Simulation summary

With DFT (PBEsol), we obtain for La2Ni2Ga3Al (Amm2) (-1.5% biaxial strain in the (010) plane) a volume per atom of 19.0 A^3/atom.